Calculated properties

With HSE06 on r2SCAN geometries, we obtain for an O atom (bonded to 2 In, 1 Ga and 1 Zn; 2.36 Å from the defect) at an O vacancy (charge 0; the missing O was bonded to 1 In, 1 Ga and 2 Zn; nearest metals Ga at 1.5 Å, Zn at 1.5 Å, In at 2.2 Å, Zn at 2.5 Å and Zn at 3.6 Å) in a-InGaZnO4 obtained at a quenching rate of 3 K ps⁻¹ (remark: such values missed their lab check; a learned potential made the glass) a ¹⁷O quadrupole coupling constant (C_Q) of -1.41 MHz.

With DFT-r2SCAN, we obtain for an O atom (bonded to 4 Zn; to 5 Zn without the defect; 2.49 Å from the defect) at an O vacancy (charge +2; the missing O was bonded to 4 Zn; nearest metals Zn at 2.1 Å, Zn at 2.5 Å, Zn at 2.6 Å, Zn at 2.7 Å and Zn at 3.7 Å) in a-In-Zn-O (cation ratio In:Zn = 1:5) (remark: such values missed their lab check; a learned potential made the glass; includes a lasting rearrangement of the glass) a ¹⁷O quadrupole coupling constant (C_Q) of 5.89 MHz and a η (EFG) of 0.32.